Crystal  Case  Theory  Remark  Result
porous organosilicate glass (SiCOH) with two methyl groups to three Si (modelled as Si27C18O45H54)  one Xe atom, at one cell's bottleneck, centred 2.54 Å from the nearest atom of the undisturbed glass, closest contact Xe to H 2.84 Å  r2SCAN+rVV10  not checked against measurements; the glass is a bond-switching model  energy barrier for permeation from the gas phase to the highest saddle point on the most favourable path through the glass -0.07 eV; E_a for diffusion (highest transition state on the easiest route through the glass vs. the most stable site) 0.24 eV; zero-point energy (ZPE) correction to the energy barrier for permeation 0.01 eV
amorphous SiO2 of low density  one N2 molecule, at one cell's bottleneck, in a ring of 8 Si and 8 O atoms, centred 2.76 Å from the nearest atom of the undisturbed glass, closest contact N to O 2.84 Å  rev-vdW-DF2 on r2SCAN+rVV10 geometries  not checked against measurements; the glass is a bond-switching model; one of the path's saddles is unconfirmed, so the barrier may be too low; the top is approximate, as no saddle converged  energy barrier for permeation from the gas phase to the highest saddle point on the most favourable path through the glass -0.01 eV; E_a for diffusion (highest transition state on the easiest route through the glass vs. the most stable site) 0.26 eV